Simulation summary

According to revPBE+D3(BJ), ordered In0.5Al0.5Sb in I-42d, no. 122 has a calculated E_g (direct) of 0.706 eV.
According to revPBE, the (100) facet of TiWO5 (titanium tungsten oxide) in Pmn21, no. 31 (thickness t = 5.7 Å) has a calculated E_g (direct) of 2.485 eV.
According to PBE0@PBE, the norsethite BaMgC2O6(11-20) surface in R-3m, no. 166 (thickness t = 7.5 Å) has a calculated E_g (direct) of 6.513 eV.
Experimentally, bulk InP (zincblende, F-43m) has a band gap of 1.34 eV (298 K, direct). At the PBE0@PBE level, the (110) surface of zinc-blende InP in F-43m (6.3 Å film) shows a calculated E_g (direct) of 2.413 eV.